Simulation summary

hydroxylated wurtzite ZnO(0001) (5.6 bridging OH/nm²), O atom (in ClHOSn; bonded to H and Sn, and to Zn of the surface; donating an H bond to O) of the adsorbed product of the step O-SnCl3* + H2O → O-SnCl2(OH)* + HCl (earlier: SnCl4 binds at O-H and loses Cl as HCl), 0.92 nm⁻² coverage by r²SCAN ΔSCF on r²SCAN+rVV10 geometries (remark: its lab check passed, but had no case like this; the slab has an unscreened polarization field; the product may have lower forms) -> relaxation contribution to the O 1s chemical shift with respect to the substrate peak 0.93 eV